Simulation summary

| compound | case | theory | remark | result |
|---|---|---|---|---|
| amorphous-phase InGaZnO4 | O atom (bonded to 1 In, 1 Ga and 1 Zn; 2.87 Å from the defect) at an O vacancy holding one H (charge +1; as H on metal; the missing O was bonded to 1 In, 2 Ga and 1 Zn; nearest metals Zn at 2.0 Å, Ga at 2.2 Å, In at 2.3 Å, Zn at 3.3 Å and Ga at 3.4 Å) | HSE06 on r2SCAN geometries | such values missed their lab check; a learned potential made the glass; includes a lasting rearrangement of the glass | quadrupole coupling C_Q of ¹⁷O 5.71 MHz |
| amorphous SiO2 surface carrying 4.1 × 10¹⁴ OH/cm² | band of the Si-I stretch of I bonded to Si (mixed with the skeletal bend at SiH2 bonded to I and O; one mode per cell) at the reacting site after the step O-H* + SiH2I2 → O-SiH2I* + HI, cell area 1.5 nm² | GGA-PBEsol | not checked against measurements; one small patch, and a learned potential made the glass; the product may have lower forms; less sure, as it couples to atoms that were held; rough, from few k-points | infrared intensity (per cell, summed over both in-plane directions) 110 km/mol |